formula & symmetry & method & splitting of the top two valence bands [eV] \\
\hline
CsVOF4 & Pnma & r²SCAN & 0.00 \\
cristobalite-type PON & I2$_1$2$_1$2$_1$ & r²SCAN & 1.81 \\
Li$_3$NdY$_2$Se$_6$ & C2/m & r²SCAN & 0.08 \\
RbHg(OCN)$_3$ & Pnma & r²SCAN & 0.00 \\
Ca4AsBr5 & C2/m & r2SCAN+rVV10 & 0.47 \\
LiAu$_3$TiTe$_4$ & P$\bar{4}$3m & r2SCAN+rVV10 & 0.00 \\
TlIO$_2$Cl$_2$ & Cmcm & r2SCAN+rVV10 & 0.08 \\
C2H8AsNO3 & P21 & r2SCAN+rVV10 & 0.00 \\
Ba2HoInSe5 & Cmc21 & r2SCAN+rVV10 & 0.01 \\
Rb$_2$CuAuF$_8$ & Immm & r²SCAN & 0.08 \\
Sr(PF6)Cl & R3m & r²SCAN & 0.54 \\
K$_2$La(NO$_3$)$_5$·2H$_2$O & Fdd2 & r²SCAN & 0.00 \\